First-principles data

Within hybrid DFT (HSE06), the (Sn<sub>Ga</sub>–C<sub>O</sub>) defect complex in β-Ga<sub>2</sub>O<sub>3</sub> (energetically preferred configuration in each charge state) (remark: its two charges lie on unlike sites or axes; not checked against measurements) is found to have a Fermi level above E<sub>V</sub> at which the stable charge state changes between +1 and -1, for a hydrostatic volume change of -1.5% of 3.219 eV, a Fermi level above E<sub>V</sub> at which the stable charge state changes between +1 and -1, for a hydrostatic volume change of +1.5% of 3.128 eV, a CTL (+1/-1) referenced to the valence band edge, -2% in-plane biaxial strain on (001) of 3.102 eV, a CTL (+1/-1) referenced to the valence band edge, +2% in-plane biaxial strain on (001) of 3.134 eV, a thermodynamic transition level ε(+1/-1) relative to the valence band maximum, uniaxial stress along [100] giving -1% strain of 3.147 eV and a thermodynamic transition level ε(+1/-1) relative to the valence band maximum, uniaxial stress along [100] giving +1% strain of 3.196 eV.
Within hybrid DFT (HSE06), the (Ca<sub>Al</sub>–Be<sub>Al</sub>) defect complex in AlN (energetically preferred configuration in each charge state) (remark: the pair may not be bound; its two charges lie on unlike sites or axes; not checked against measurements) is found to have a Fermi level above E<sub>V</sub> at which the stable charge state changes between -1 and -2, for a hydrostatic volume change of -1.5% of 2.079 eV, a Fermi level above E<sub>V</sub> at which the stable charge state changes between -1 and -2, for a hydrostatic volume change of +1.5% of 2.023 eV, a CTL (-1/-2) referenced to the valence band edge, -2% in-plane biaxial strain on (001) of 2.333 eV, a CTL (-1/-2) referenced to the valence band edge, +2% in-plane biaxial strain on (001) of 1.742 eV, an ε(-1/-2) − E<sub>VBM</sub> for the lowest-energy orientation under [100] uniaxial stress at -1% strain of 2.121 eV and an ε(-1/-2) − E<sub>VBM</sub> for the lowest-energy orientation under [100] uniaxial stress at +1% strain of 2.011 eV.
The (Ta<sub>Hf</sub>–Al<sub>Hf</sub>) defect complex in polar orthorhombic HfO<sub>2</sub> (space group Pca2<sub>1</sub>) (energetically preferred configuration in each charge state) was studied in hybrid DFT (HSE06) (remark: the supercell may bias an open shell's anisotropy; not checked against measurements), where its Fermi level above E<sub>V</sub> at which the stable charge state changes between +1 and 0, for a hydrostatic volume change of -1.5% equals 0.869 eV, its Fermi level above E<sub>V</sub> at which the stable charge state changes between +1 and 0, for a hydrostatic volume change of +1.5% equals 0.896 eV, its CTL (+1/0) referenced to the valence band edge, -2% in-plane biaxial strain on (001) equals 0.886 eV, its CTL (+1/0) referenced to the valence band edge, +2% in-plane biaxial strain on (001) equals 0.851 eV, its thermodynamic transition level ε(+1/0) relative to the valence band maximum, uniaxial stress along [100] giving -1% strain equals 0.892 eV and its thermodynamic transition level ε(+1/0) relative to the valence band maximum, uniaxial stress along [100] giving +1% strain equals 0.873 eV.
Within hybrid DFT (HSE06), the (Ni<sub>i</sub>–Zn<sub>Si</sub>) defect complex in Si (energetically preferred configuration in each charge state) (remark: the spin is unsure) is found to have a Fermi level above E<sub>V</sub> at which the stable charge state changes between 0 and -1, for a hydrostatic volume change of -1.5% of 0.666 eV, a Fermi level above E<sub>V</sub> at which the stable charge state changes between 0 and -1, for a hydrostatic volume change of +1.5% of 0.618 eV, a defect level (0/-1) above E<sub>v</sub> with -2% biaxial strain in the (001) plane, in the energetically preferred orientation of 0.546 eV, a defect level (0/-1) above E<sub>v</sub> with +2% biaxial strain in the (001) plane, in the energetically preferred orientation of 0.419 eV, an ε(0/-1) − E<sub>VBM</sub> for the lowest-energy orientation under [110] uniaxial stress at -1% strain of 0.566 eV and an ε(0/-1) − E<sub>VBM</sub> for the lowest-energy orientation under [110] uniaxial stress at +1% strain of 0.603 eV.
The (N<sub>O</sub>–Ga<sub>Al</sub>) defect complex in theta-Al<sub>2</sub>O<sub>3</sub> (space group C2/m) (energetically preferred configuration in each charge state) was studied in hybrid DFT (HSE06) (remark: the supercell may bias an open shell's anisotropy; its two charges lie on unlike sites or axes; not checked against measurements), where its Fermi level above E<sub>V</sub> at which the stable charge state changes between 0 and -1, for a hydrostatic volume change of -1.5% equals 2.634 eV, its Fermi level above E<sub>V</sub> at which the stable charge state changes between 0 and -1, for a hydrostatic volume change of +1.5% equals 2.589 eV, its CTL (0/-1) referenced to the valence band edge, -2% in-plane biaxial strain on (001) equals 2.636 eV, its CTL (0/-1) referenced to the valence band edge, +2% in-plane biaxial strain on (001) equals 2.622 eV, its thermodynamic transition level ε(0/-1) relative to the valence band maximum, uniaxial stress along [100] giving -1% strain equals 2.611 eV and its thermodynamic transition level ε(0/-1) relative to the valence band maximum, uniaxial stress along [100] giving +1% strain equals 2.613 eV.
Within hybrid DFT (HSE06), the (Ti<sub>Si</sub>–Si<sub>N</sub>) defect complex in β-Si<sub>3</sub>N<sub>4</sub> (energetically preferred configuration in each charge state) (remark: the spin is unsure; the supercell may bias an open shell's anisotropy; its two charges lie on unlike sites or axes; not checked against measurements) is found to have a Fermi level above E<sub>V</sub> at which the stable charge state changes between +2 and +1, for a hydrostatic volume change of -1.5% of 2.166 eV, a Fermi level above E<sub>V</sub> at which the stable charge state changes between +2 and +1, for a hydrostatic volume change of +1.5% of 1.452 eV, a CTL (+2/+1) referenced to the valence band edge, +2% in-plane biaxial strain on (001) of 0.886 eV, an ε(+2/+1) − E<sub>VBM</sub> for the lowest-energy orientation under [100] uniaxial stress at -1% strain of 1.942 eV and an ε(+2/+1) − E<sub>VBM</sub> for the lowest-energy orientation under [100] uniaxial stress at +1% strain of 1.604 eV.